First-principles data

Pt(MeCp)Me3 adsorbed on hydroxylated β-Ga2O3(010), with 5.8 terminal OH and 5.8 bridging OH per nm², non-dissociative adsorption, θ = 0.73 nm⁻² by HSE06-D3//r2SCAN+rVV10 (remark: not checked against measurements) -> energy of adsorption, negative when adsorption is favorable -0.96 eV
Si₂CN₄ (space group Aea2), La_C by DFT (r2SCAN) -> closest lanthanum–nitrogen distance, charge state 0 2.04 Å, off-centre displacement of the La atom at charge 0 1.84 Å, closest lanthanum–nitrogen distance, charge state -1 2.07 Å, off-centre displacement of the La atom at charge -1 1.73 Å, closest lanthanum–nitrogen distance, charge state -2 2.11 Å, off-centre displacement of the La atom at charge -2 1.86 Å
α-cristobalite SiO₂(101) with Si–H at a density of 4.9 nm⁻², one impact of a neutral 25 eV Ar atom, normal incidence, aimed 0.1 Å from the highest Si atom, on a line passing 0.68 Å from an H 1.3 Å above the top and 0.10 Å from an Si at the top, slab at 0 K by r2SCAN molecular dynamics (remark: not checked against measurements; a longer run might end differently; one trajectory, not a mean) -> number of broken bonds remaining in the slab 0.00
hydroxylated monoclinic ZrO₂(001), with 7.5 bridging OH per nm², reaction O-H* + O-Ta(NMe2)4* → (O)2Ta(NMe2)3* + HNMe2 (later ligand exchange; following O-H* + Ta(NMe2)5 → O-Ta(NMe2)4* + HNMe2; the grafted Ta is bonded to two O of the surface), computational cell spanning 1.07 nm^2 by RPBE//r2SCAN+rVV10 (remark: r2SCAN+rVV10 missed its lab check on barriers; other bonds change too) -> overall activation energy (maximum energy increase from any state to any later state, including desorption) 0.00 eV